Crystal; Symmetry; Theory; Remark; Density of states N(E) averaged over approximately E_F ± 0.2 eV [states/eV per atom]; Mean carrier speed at the Fermi energy [10⁵ m/s]; Spin polarisation in the vicinity of the Fermi level [%]; Largest local spin magnetic moment μ_spin [μ_B]
MnTlAl2; I4/mmm, No. 139; LDA; not the ground state; 0.574; 5.090; -5.52; 3.017